Computed values

Nb4W2Ta3 (P-3m1) was studied in LDA (VWN) (remark: doubtful), where its density of states within about 0.2 eV of the Fermi level equals 1.022 states/eV per atom.